Calculated properties

Formula & Space group & Method & Result \\
\hline
GeNbS$_4$ & Pm & r2SCAN & flat-surface solar absorptance 73 %; T$_{vis}$ (daylight, 200 nm thick film) 10 %; second-largest principal plasma energy ħω_p as a fraction of the largest 0.93; reflectance at 555 nm 15 %; −Re(ε)/Im(ε) at a wavelength of 555 nm 0.00; variation of reflectance R with polarisation at 555 nm 11 points \\
Li2HgBi & Fm-3m & r2SCAN+rVV10 & flat-surface solar absorptance 30 %; −Re(ε)/Im(ε) at a wavelength of 800 nm 0.37; second-largest principal plasma energy ħω_p as a fraction of the largest 1 \\
CaIn2Te & P4/mmm & r2SCAN+rVV10 & flat-surface solar absorptance 34 %; −Re(ε)/Im(ε) at a wavelength of 633 nm 0.33; reflectance at 633 nm 64 %; T$_{vis}$ (daylight, 10 nm thick film) 35 %; variation of reflectance R with polarisation at 633 nm 26 points \\
TiTe (titanium(II) telluride) & P6$_3$/mmc & r2SCAN+rVV10 & flat-surface solar absorptance 58 %; −Re(ε)/Im(ε) at a wavelength of 633 nm 0.00; reflectance at 633 nm 35 %; T$_{vis}$ (daylight, 10 nm thick film) 45 %; variation of reflectance R with polarisation at 633 nm 4 points \\
PtCu$_7$ & Fm-3m & r2SCAN+rVV10 & flat-surface solar absorptance 27 % \\
ThMg$_2$ & P6$_3$/mmc & r2SCAN & flat-surface solar absorptance 27 %; −Re(ε)/Im(ε) at a wavelength of 250 nm 0.61; reflectance at 250 nm 48 %; variation of reflectance R with polarisation at 250 nm 6 points \\
URe$_3$C & Pm-3m & r2SCAN & flat-surface solar absorptance 39 %; −Re(ε)/Im(ε) at a wavelength of 633 nm 0.00; reflectance at 633 nm 60 %; T$_{vis}$ (daylight, 10 nm thick film) 12 %; variation of reflectance R with polarisation at 633 nm 0 points; second-largest principal plasma energy ħω_p as a fraction of the largest 1 \\
LiAu$_2$Ga & Fm-3m & r2SCAN & flat-surface solar absorptance 21 %; −Re(ε)/Im(ε) at a wavelength of 633 nm 1.55; reflectance at 633 nm 77 %; T$_{vis}$ (daylight, 10 nm thick film) 36 %; variation of reflectance R with polarisation at 633 nm 0 points; second-largest principal plasma energy ħω_p as a fraction of the largest 1 \\
Li$_2$ZnGe$_3$ & P3m1 & r2SCAN & flat-surface solar absorptance 53 %; −Re(ε)/Im(ε) at a wavelength of 555 nm 0.00; reflectance at 555 nm 53 %; T$_{vis}$ (daylight, 10 nm thick film) 15 %; variation of reflectance R with polarisation at 555 nm 17 points; second-largest principal plasma energy ħω_p as a fraction of the largest 1 \\
Y$_6$B$_7$F$_6$ & C2/m & r2SCAN+rVV10 & flat-surface solar absorptance 64 %; −Re(ε)/Im(ε) at a wavelength of 633 nm 0.00; reflectance at 633 nm 37 %; T$_{vis}$ (daylight, 10 nm thick film) 50 %; variation of reflectance R with polarisation at 633 nm 27 points; second-largest principal plasma energy ħω_p as a fraction of the largest 0.69 \\
Ca$_3$Ga$_8$ & Immm & r2SCAN & flat-surface solar absorptance 43 %; −Re(ε)/Im(ε) at a wavelength of 633 nm 0.00; reflectance at 633 nm 57 %; T$_{vis}$ (daylight, 10 nm thick film) 18 % \\
PbNb$_2$CCl$_2$ & P-3m1 & r2SCAN+rVV10 & flat-surface solar absorptance 43 %; −Re(ε)/Im(ε) at a wavelength of 633 nm 0.16; reflectance at 633 nm 53 % \\